DFT results

Fe3Ru3La2Si4 [P2/m, monoclinic] / MACE-MPA-0 (machine-learned potential) / lowest optical phonon at the zone centre (negative if imaginary) -91.41 cm⁻¹